Simulation summary

Q: What does r2SCAN give for CaAgAuSn in F-43m?
A: The colour CIELAB (L*) is 90, the colour CIELAB (a*) is -1, the colour CIELAB (b*) is 14 and the colour CIELAB (C*) is 14.